[r2SCAN+rVV10] bare bixbyite In2O3(111) slab, etch step CH3F(g) → CH3 (on 1 O) + F (on 2 In) (CH3F breaking its C-F bond), 1.78 nm² cell: F-C distance at the transition state (a bond that the reaction breaks) = 2.05 Å, lower bound on the transition state's imaginary frequency = 544 cm-1
[r2SCAN+rVV10] bare α-Al2O3(0001), etch step CH3F(g) → CH3 (on 1 O) + F (on 1 Al) (CH3F breaking its C-F bond), 1.37 nm² cell: F-C distance at the transition state (a bond that the reaction breaks) = 2.16 Å, lower bound on the transition state's imaginary frequency = 418 cm-1
[r2SCAN+rVV10] Cu(111) at zero adsorbate coverage, etch step CHF3(g) → CHF2 (on 1 Cu) + F (on 3 Cu) (CHF3 breaking its C-F bond), 0.88 nm² cell: F-C distance at the transition state (a bond that the reaction breaks) = 2.10 Å, lower bound on the transition state's imaginary frequency = 341 cm-1
[r2SCAN+rVV10] clean AlN(10-10) surface, etch step CH3F(g) → CH3 (on 1 N) + F (on 1 Al) (CH3F breaking its C-F bond), 0.93 nm² cell: F-C distance at the transition state (a bond that the reaction breaks) = 1.98 Å, lower bound on the transition state's imaginary frequency = 463 cm-1
[r2SCAN+rVV10] clean RuAl(110), etch step CHF3(g) → CHF2 (on 2 Ru) + F (on 1 Al and 1 Ru) (CHF3 breaking its C-F bond), 1.00 nm² cell (remark: r2SCAN+rVV10's magnetism here may be an artefact): F-C distance at the transition state (a bond that the reaction breaks) = 2.00 Å, lower bound on the transition state's imaginary frequency = 414 cm-1
[r2SCAN+rVV10] clean (-111)-oriented slab of monoclinic ZrO2, etch step CH3F(g) → CH3 (on 1 O) + F (on 1 Zr) (CH3F breaking its C-F bond), 1.33 nm² cell: F-C distance at the transition state (a bond that the reaction breaks) = 1.94 Å, lower bound on the transition state's imaginary frequency = 585 cm-1
[r2SCAN+rVV10] bare MgO(100), etch step CH3F(g) → CH3 (on 1 O) + F (on 1 Mg) (CH3F breaking its C-F bond), 1.41 nm² cell: F-C distance at the transition state (a bond that the reaction breaks) = 2.00 Å, lower bound on the transition state's imaginary frequency = 537 cm-1
[r2SCAN+rVV10] Ti(0001) at zero adsorbate coverage, etch step CHF3(g) → CHF (on 3 Ti) + 2 F (each on 3 Ti) (CHF3 breaking its C-F bond), 1.19 nm² cell (remark: r2SCAN+rVV10's magnetism here may be an artefact): F-C distance at the transition state (a bond that the reaction breaks) = 1.66 Å, lower bound on the transition state's imaginary frequency = 770 cm-1
[r2SCAN+rVV10] clean IrO2(110), etch step CF4(g) → CF3 (on 1 Ir and 1 O) + F (on 1 Ir) (CF4 breaking its C-F bond), 1.20 nm² cell (remark: a structure isn't fully relaxed): F-C distance at the transition state (a bond that the reaction breaks) = 2.24 Å, lower bound on the transition state's imaginary frequency = 176 cm-1
[r2SCAN+rVV10] bare Ge(100) slab with p(2×2) buckled dimer rows, etch step CF4(g) → CF3 (on 1 Ge) + F (on 1 Ge) (CF4 breaking its C-F bond), 1.28 nm² cell: F-C distance at the transition state (a bond that the reaction breaks) = 1.97 Å, lower bound on the transition state's imaginary frequency = 386 cm-1
[r2SCAN+rVV10] clean (001)-oriented slab of monoclinic HfO2, etch step CHF3(g) → CHF2 (on 1 Hf and 1 O) + F (on 2 Hf) (CHF3 breaking its C-F bond), 1.06 nm² cell (remark: the surface is metastable, as it has a lower form): F-C distance at the transition state (a bond that the reaction breaks) = 1.94 Å, lower bound on the transition state's imaginary frequency = 719 cm-1
[r2SCAN+rVV10] clean GaN(10-10) surface, etch step CH3F(g) → CH3 (on 1 N) + F (on 1 Ga) (CH3F breaking its C-F bond), 0.99 nm² cell: F-C distance at the transition state (a bond that the reaction breaks) = 2.01 Å, lower bound on the transition state's imaginary frequency = 481 cm-1
[r2SCAN+rVV10] clean tetragonal SrTiO3(001) with SrO as the outermost layer, etch step CH2F2(g) → CH2F (on 1 O and 1 Sr) + F (on 2 Sr) (CH2F2 breaking its C-F bond), 1.21 nm² cell: F-C distance at the transition state (a bond that the reaction breaks) = 1.66 Å, lower bound on the transition state's imaginary frequency = 457 cm-1
[r2SCAN+rVV10] clean (001)-oriented slab of monoclinic WO3, etch step COF2(g) → COF (on 1 O) + F (on 1 W) (COF2 breaking its C-F bond), 1.08 nm² cell: F-C distance at the transition state (a bond that the reaction breaks) = 1.63 Å, lower bound on the transition state's imaginary frequency = 332 cm-1
[r2SCAN+rVV10] clean wurtzite ZnO(10-10) surface, etch step CH2F2(g) → CH2F (on 1 O and 1 Zn) + F (on 1 Zn) (CH2F2 breaking its C-F bond), 1.34 nm² cell: F-C distance at the transition state (a bond that the reaction breaks) = 1.93 Å, lower bound on the transition state's imaginary frequency = 412 cm-1